Simulation summary

When Al4SnGeTe2 [I-4] is calculated with r²SCAN, the formation energy from the elements is -0.2 eV atom⁻¹.